Computed values

| compound | symmetry | case | method | remark | ΔEf [eV/atom] | experiment |
|---|---|---|---|---|---|---|
| tetragonal Cd2SnGeP4 | I-4, No. 82 | - | r2SCAN | - | -0.2 | - |
| Cr0.5Ta0.5B2 | P6/mmm, No. 191 | random solid solution | r2SCAN | - | -0.5 | - |
| orthorhombic AlTi2O5 | Cmcm, No. 63 | - | r2SCAN | - | -3.2 | - |
| tetragonal Sr2Mn3Sb2O2 | I4/mmm, No. 139 | - | r2SCAN | - | -1.5 | - |
| Ir0.75Ti0.25O2 | P42/mnm, No. 136 | random solid solution | r2SCAN | Its Ir was calculated without spin, though such an ion may have a moment. In our three tests the state with spin was the lower, so these values may be a wrong state's | -1.5 | - |
| CdSiAs0.75P1.25 | I-42d, No. 122 | random solid solution | r2SCAN | - | -0.3 | - |
| orthorhombic ZrSnS3 | Pnma, No. 62 | - | r²SCAN+rVV10 | - | -1.3 | - |
| monoclinic Ni3Sn(PO4)4 | Pm, No. 6 | - | r²SCAN+U | - | -2.0 | - |
| tetragonal Ag2MgGeS4 | I-4, No. 82 | - | r2SCAN | - | -0.7 | - |
| rhombohedral CaNi3 | R-3m, No. 166 | - | r2SCAN | - | -0.1 | - |
| V3Ge0.5Ga0.5 | Pm-3n, No. 223 | random solid solution | r2SCAN | - | -0.3 | - |
| rhombohedral Y4P3 | R-3m, No. 166 | - | r²SCAN+rVV10 | - | -1.6 | - |
| monoclinic SnMoO2 | C2/m, No. 12 | - | r²SCAN+rVV10 | - | -1.4 | - |
| triclinic Ca(H2PO4)2·H2O | P-1, No. 2 | - | r²SCAN+rVV10 | - | -1.9 | formation enthalpy -3409.7 kJ/mol for Ca(H2PO4)2(H2O) (single crystal, 298 K) |
| rhombohedral GeSb2Se4 | R-3m, No. 166 | - | r²SCAN+rVV10 | - | -0.2 | - |
| ScLuO3 | Ia-3 | random alloy | r2SCAN | - | -3.8 | - |
| TiBr2F | Immm | - | r²SCAN+U+rVV10 | - | -2.2 | - |
| orthorhombic La3NbO4Se2F2 | Pnma, No. 62 | - | r2SCAN | - | -3.4 | - |
| Ba2NiZn | R3m | - | r²SCAN+rVV10 | - | -0.1 | - |
| orthorhombic Sr3ZnAl | Cmcm, No. 63 | - | r²SCAN+rVV10 | - | -0.1 | - |
| GaN0.964As0.036 | P63mc, No. 186 | random solid solution | r2SCAN | - | -0.6 | - |
| Y3ZrN4 | Cmmm | - | r2SCAN | - | -2.0 | - |
| monoclinic ThTe2Br2 | C2/m, No. 12 | - | r²SCAN+rVV10 | - | -1.4 | - |
| hexagonal MgCu2 | P63/mmc, No. 194 | - | r2SCAN | - | -0.1 | MgCu2 (MgCu2 type (C15), Fd-3m): formation enthalpy -33.9 kJ/mol (298 K) |